At the r2SCAN+U level, Co2O(AsO4) [C2/c] shows a ΔEf of -1.33 eV per atom.
At the r2SCAN+rVV10 level, Ag2CuSbO4 [Cmmm] shows a ΔEf of -0.78 eV per atom.
According to r2SCAN+rVV10, Al2BiSb [R-3m] has a ΔEf of -0.01 eV per atom.
According to r2SCAN+rVV10, Cr2IrSe5 [P21/m] has a ΔEf of -0.63 eV per atom.
According to r2SCAN, VCo3Pd2 [P-62m] has a ΔEf of 0.00 eV per atom.
According to r2SCAN, Mn24Pd5 [C2] has a ΔEf of -0.10 eV per atom.
According to r2SCAN+rVV10, NiCo3S4 [Pmn21] has a ΔEf of -0.44 eV per atom.
At the r2SCAN level, SrZnSn [P63/mmc] shows a ΔEf of -0.62 eV per atom.
At the r2SCAN level, TaGa2Ge2 [Pn-3m] shows a ΔEf of -0.01 eV per atom.
According to r2SCAN, Sc3Cu5 [C2/c] (spin polarisation off) has a ΔEf of -0.24 eV per atom.
At the r2SCAN level, Cu2Zn2O3 [Pc] shows a ΔEf of -1.11 eV per atom.
At the r2SCAN+rVV10 level, YCu5S4 [Cc] shows a ΔEf of -0.77 eV per atom.
According to r2SCAN, Ge2C [C2/m] has a ΔEf of 0.09 eV per atom.
At the r2SCAN level, BaBe5P4 [P-1] shows a ΔEf of -0.56 eV per atom.
According to r2SCAN, Sc3Ge [Cmcm] has a ΔEf of -0.56 eV per atom.
According to r2SCAN, ZnGa2TiO6 [Cm] (no spin) has a ΔEf of -2.37 eV per atom.
According to r2SCAN, K2SrTc2O5F2 [P21/m] has a ΔEf of -2.34 eV per atom.
According to r2SCAN, KWO3 [Pm-3m] has a ΔEf of -2.33 eV per atom.
According to r2SCAN+U, CuRh2O4 [Pnma] has a ΔEf of -0.94 eV per atom.
According to r2SCAN, YScAl2O6 [Pmc21] has a ΔEf of -3.58 eV per atom.
At the r2SCAN level, Co7Rh [Fm-3m] shows a ΔEf of 0.02 eV per atom.
At the r2SCAN level, La6O8(O2) [C2/m] shows a ΔEf of -3.45 eV per atom.
At the r2SCAN level, Ti6CuGa [I4/mmm] shows a ΔEf of -0.20 eV per atom.
At the r2SCAN level, V5Ru2Pt3 [P21/m] shows a ΔEf of -0.49 eV per atom.
According to r2SCAN, Hf4CoPd11 [C2/m] has a ΔEf of -0.79 eV per atom.
At the r2SCAN level, Ti2Pt3Ag [Pma2] shows a ΔEf of -0.77 eV per atom.
According to r2SCAN+rVV10, Co2GeTe5 [P2/m] has a ΔEf of -0.15 eV per atom.
According to r2SCAN, SrCaAgF5 [P21/c] has a ΔEf of -3.41 eV per atom.
According to r2SCAN+U, YNiCoO4 [P21/m] has a ΔEf of -2.15 eV per atom.
As measured, Ge3N4 (phase not stated) has a formation enthalpy of -63 kJ/mol, or -0.0933 eV/atom. At the r2SCAN level, germanium(IV) nitride (Ge3N4) [Cm] shows a ΔEf of 0.12 eV per atom.
At the r2SCAN level, MnGaSi [Imma] shows a ΔEf of -0.07 eV per atom.
According to r2SCAN+rVV10, ZnTi2GeS6 [Pmn21] has a ΔEf of -1.11 eV per atom.